First-principles data

Task: estimate the rev-vdW-DF2 on r2SCAN+rVV10 geometries result for one Cd atom on suspended single-layer 1H-WSe2 with one O substituting for Se on the upper side (remark: not checked against measurements).
Answer: barrier to pass through the sheet from where it lands (from above) 6.06 eV and barrier to pass through the sheet from where it lands (from below) 5.91 eV